Task: estimate the r²SCAN result for Ba4ZrO6 [R-3c, rhombohedral] (at 300 kelvin).
Answer: frequency below which heat is carried (50%) 46 cm-1 and frequency below which heat is carried (90%) 200 cm-1